Simulation summary

## Cu(CO)(PF6) (#198)
a learned potential, harmonic, on a structure that the potential relaxed and DFT didn't results
lowest Γ-point optical phonon frequency from a machine-learned potential (negative if imaginary): 24 cm^-1
highest Γ-point phonon frequency without LO-TO splitting (machine-learning potential): 2214 cm^-1
lowest cell-doubling zone-boundary phonon frequency (MLIP, imaginary modes shown as negative): 15 cm^-1
imaginary soft-mode frequency from an ML potential (most negative value, 0 if none): 0 cm^-1
upper limit of the phonon spectrum predicted by an ML potential: 2220 cm^-1
mean phonon frequency ⟨ω⟩ (MLIP): 425 cm^-1

## AgZn$_{3}$ (Pm$\bar{3}$m)
r²SCAN results
shear modulus G: 27 GPa
tensile modulus: 75 GPa

## TaNb$_{5}$Sn$_{2}$ (P$\bar{4}$m2)
r²SCAN results
phonon-limited resistivity at 300 K along the most conductive direction (r2SCAN): 147.30 uOhm cm
ρ$_{max}$/ρ$_{min}$ over crystal directions in r2SCAN: 1.04
Ziman resistivity ρ$_{e}$-ph at T = 77 K (r²SCAN): 26.82 uOhm cm
temperature coefficient of the phonon-limited resistivity at 300 K in r2SCAN: 0.353 % per K
electron transport lifetime τ$_{tr}$ at 300 K (Drude model, r2SCAN): 2.7 fs
Drude plasma frequency calculated with r2SCAN: 3.48 eV

## BiGeTe$_{3}$ (R$\bar{3}$)
r²SCAN results
shear modulus G: 10 GPa
tensile modulus: 25 GPa

## Al2HfS4 (P3m1), (10-16) surface
r2SCAN+rVV10 results
remark: may be polar
surface energy per unit area: 0.7 J/m²

## CdSb$_{2}$ (I4$_{1}$22), temperature: 300, bands: hse06, doping: 19
Boltzmann transport at a constant relaxation time (r2SCAN's bands fitted to HSE06's, with spin-orbit coupling) results
Seebeck coefficient at 300 K and a hole concentration of 10¹⁹ cm⁻³ in the constant relaxation time approximation: 255 μV K⁻¹
m*$_{cond}$ (10¹⁹ holes/cm³, 300 K): 0.32 m_e
p-type complexity factor N$_{v}$*K* at 300 K and p = 10¹⁹ cm⁻³: 3.2
p-type power factor maximised over carrier concentration at 300 K for a 10 fs scattering time: 24.5 μW/(cm K²)
maximum p-type power factor along the best axis at 300 K (τ = 10 fs): 29.1 μW/(cm K²)
best-to-worst-axis S²σ ratio at 300 K, at the hole concentration that maximizes the best-axis S²σ: 1.8

## Hf$_{2}$(CN$_{2}$)F$_{6}$ (P4/mbm)
r²SCAN results
V/N: 15 A^3/atom

## Sn$_{2}$SbAs (R$\bar{3}$m), spin-orbit: if heavy
Eliashberg theory (on r2SCAN's linear response, with PBEsol's spin-orbit correction) results
isotropic Migdal–Eliashberg critical temperature: 1.6 K
r2SCAN superconducting critical temperature from the anisotropic Eliashberg equations with any spin–orbit coupling (SOC) correction applied: 1.6 K
electron-phonon coupling constant λ: 0.57
logarithmic moment ω$_{log}$ of the Eliashberg spectral function at the r2SCAN level, after any spin-orbit correction: 11.5 meV
γ (r2SCAN, with SOC correction if any): 4.75 mJ/(mol K²)
London magnetic penetration depth of the defect-free crystal (r2SCAN plus any SOC correction): 30 nm

## VO$_{2}$ (P4$_{2}$nm)
r2SCAN, from the Fermi surface results
average Drude plasma frequency: 2.92 eV

## BiSbAs (P$\bar{3}$m1)
r2SCAN, intrinsic part, bands filled at 300 K results
intrinsic spin Hall conductivity calculated with r²SCAN: 697 ħ/e S/cm
σ$_{SH}$ (r2SCAN, spin ∥ spin current): 199 ħ/e S/cm

## GdSiBO$_{5}$ (P3$_{1}$)
r²SCAN results
bulk elastic modulus: 168 GPa

## Si$_{8}$Sb$_{6}$As$_{8}$Te$_{9}$ (P312)
HSE06 results
calculated band-gap energy: 0.9 eV

## Nb4Mo2C5 (C2/m)
r²SCAN results
magnetic moment: 0.0 Bohr magnetons per atom

## TlLuTe$_{2}$ (R$\bar{3}$m)
r2SCAN+rVV10 results
magnetic moment: 0.0 Bohr magnetons per atom

## YOF (Pbca)
r²SCAN results
theoretical density: 4.98 g/cc
energy above the convex hull of competing phases: 14 meV/atom
atomisation energy per atom: 6.79 eV/atom
measured: YOF (rhombohedral, R-3m): density = 5.23 g/cm³ (powder, X-ray density, X-ray diffraction)

## Li$_{3}$In$_{2}$GaTe$_{6}$ (I$\bar{4}$2d)
r²SCAN results
theoretical density: 4.66 g/cc
energy above the convex hull of competing phases: 2 meV/atom
atomisation energy per atom: 2.93 eV/atom

## hexagonal GeSb2Te4 (R-3m), temperature: 600, bands: hse06, carriers: holes, doping: 19
AMSET without the carriers' screening of phonons (r2SCAN's bands fitted to HSE06's, with spin-orbit coupling) results
ratio of POP to total scattering rate for holes in the pristine crystal at T = 600 K: 88 %
Fröhlich scattering rate for holes in the pristine material at 600 K: 60.3 per ps
thermoelectric power from AMSET for 10¹⁹ holes/cm³ at 600 K: 258 μV K⁻¹

## Ag2PtRh6Ir3Sb9Te15 (P3)
r2SCAN+rVV10 results
V/N: 23 A^3/atom

## SrLaMnNbO$_{6}$ (Pc)
r2SCAN+U results
magnetic moment: 0.0 Bohr magnetons per atom

## GeBr$_{4}$ (I$\bar{4}$3m)
r2SCAN+rVV10 results
magnetic moment: 0.0 Bohr magnetons per atom

## Na$_{3}$AlAs$_{2}$ (Ibam), temperature: 300
HSE06 results
κ$_{L}$ along c at 300 K (HSE06, phonon BTE): 1.30 W/m·K

## LiSr$_{4}$CeCd$_{4}$As$_{7}$ (R3m)
r²SCAN results
shear modulus G: 31 GPa
tensile modulus: 78 GPa

## ZnGeTeO6 (P312), (0001) surface
r²SCAN results
remark: may be polar
surface energy per unit area: 1.8 J/m²

## PdAu2SiSe4 (Ibam), temperature: 300
derived from AMSET without the carriers' screening of phonons (r2SCAN's bands fitted to HSE06's, with spin-orbit coupling), and from the phonons' Boltzmann equation (r2SCAN+rVV10) results
maximum p-type thermoelectric figure of merit at 900 K (κ$_{L}$ scaled from 300 K): 1.09